Calculated properties

(110) monoclinic Ge2 In4 Sr3 surface in C2/m, 8.6 Å thin film by PBEsol → work function Φ 3.49 eV
In2AlF6 in C2/m, (010) surface, 3.6 Å film by PBEsol (remark: doubtful) → work function Φ 5.67 eV
cubic elemental iron (Fe) in Fm-3m, (001) surface, 3.4 Å thin film by r2SCAN → work function Φ 4.88 eV [measured: Fe (bcc, Im-3m): work function = 4.68 eV (single crystal, (001) face)]
(010) monoclinic Cu2 Mn1 Zn6 surface in C2/m, 3.8 Å thin film by r2SCAN (remark: not the ground state) → work function Φ 4.02 eV
Ti6SnSb2 in P-62m, (10-10) surface, 12.4 Å film by LDA → work function Φ 3.96 eV
(11-20) rhombohedral Ag3 Au1 In1 surface in R3m, 10.4 Å thin film by r2SCAN → work function Φ 4.17 eV
(110) cubic Co1 Ga1 Mn1 Rh1 surface in F-43m, 6.2 Å thin film by HSE06 (remark: doubtful) → work function Φ 4.45 eV
Ti6CoS2 in P-62m, (10-10) surface, 5.8 Å film by vdW-DF-cx → work function Φ 3.29 eV
Ti2Pt2In in P4/mbm, (100) surface, 3.7 Å film by r²SCAN+SOC → work function Φ 4.32 eV
PtAu5 in Cmmm, (010) surface, 11.9 Å film by HSE03 (remark: doubtful: the k-mesh, or the interpolation on it, may be too coarse) → work function Φ 5.19 eV
Nb2 Se6 Ti1, Cl atom occupying a Se lattice site (ClSe) (next to 1 Nb and 2 Ti) in a sheet, substitution level 1/18 by PBEsol → work function Φ 5.18 eV
(100) tetragonal Co2 In1 Nb2 surface in P4/mbm, 10.5 Å thin film by r2SCAN → work function Φ 4.14 eV